r2SCAN+rVV10 run on Rb2AgCaCl6 (P4/mmm) finished: formation energy = -1.96 eV per atom
r2SCAN+rVV10 run on C4H5N3S (P21/c) finished: formation energy = 0.10 eV per atom
r²SCAN run on SrZn2Ga (Amm2) finished: formation energy = -0.31 eV per atom
r²SCAN run on Cs2MgZnF6 (R-3m) finished: formation energy = -3.14 eV per atom
r²SCAN run on Y2Pt2Ag (P4/mbm) finished: formation energy = -1.04 eV per atom
r2SCAN+U run on Li2CoAlO4 (C2/m) finished: formation energy = -2.38 eV per atom
r²SCAN run on La2IrO5 (I4/m) finished: formation energy = -2.67 eV per atom
r²SCAN run on ScMg2Sn (P4/mmm) finished: formation energy = -0.40 eV per atom
r2SCAN+U+rVV10 run on K6NiCl8 (Fm-3m) finished: formation energy = -1.97 eV per atom
r²SCAN run on Na2Ti2Bi2O (I4/mmm) finished: formation energy = -1.11 eV per atom
r²SCAN run on VPd6Ag (P4/mmm) finished: formation energy = -0.18 eV per atom
r²SCAN run on Ba2Sr8Ni (P-1) finished: formation energy = 0.00 eV per atom
r²SCAN run on Y5RhGa2 (Pbam) finished: formation energy = -0.63 eV per atom
r²SCAN run on Sc4HfPd5 (P4/mmm) finished: formation energy = -0.84 eV per atom
r2SCAN+U run on Ca5Y3Mn3Ti5O24 (P1) finished: formation energy = -3.29 eV per atom
r2SCAN+rVV10 run on BaPdSb (P6_3/mmc) finished: formation energy = -1.02 eV per atom
r²SCAN run on Sc8MgZr2 (C2/m) finished: formation energy = 0.04 eV per atom
r2SCAN+U run on Cu3Fe4V6O24 (P-1) finished: formation energy = -1.92 eV per atom
r²SCAN run on TaNb4Sn (C2/m) finished: formation energy = -0.06 eV per atom
r2SCAN+rVV10 run on ZrS2 (zirconium disulphide) (P6_3/mmc) finished: formation energy = -1.77 eV per atom [measured: ZrS2 (hexagonal, P-3m1): formation enthalpy -577.4 kJ/mol (298 K)]
r2SCAN+U run on Ni5MnO4(BO3)2 (Pmc2_1) finished: formation energy = -1.76 eV per atom
r²SCAN run on Zr3Cr2Mn7 (R-3m) finished: formation energy = -0.03 eV per atom
r²SCAN run on ScZrCSe (P-6m2) finished: formation energy = -1.37 eV per atom
r2SCAN+rVV10 run on Tl3Tb2DySe6 (C2/m) finished: formation energy = -1.61 eV per atom
r2SCAN+U+rVV10 run on Tl3WBr8 (Cmc2_1) finished: formation energy = -0.71 eV per atom
r²SCAN run on La2NiGa (P2_1/m) finished: formation energy = -0.44 eV per atom
r²SCAN run on Y5CoIn2 (Pbam) finished: formation energy = -0.37 eV per atom
r2SCAN+U run on Sr4GaMoO8 (Cmmm) finished: formation energy = -2.79 eV per atom
r2SCAN+U run on RbAgNiF6 (P312) finished: formation energy = -1.99 eV per atom
r²SCAN run on Ba3Rh8B6 (Fmmm) finished: formation energy = -0.53 eV per atom
r2SCAN+rVV10 run on Tl3Bi3USe8 (R-3m) finished: formation energy = -0.69 eV per atom
r²SCAN run on Ca6MgAl (I4/mmm) finished: formation energy = -0.07 eV per atom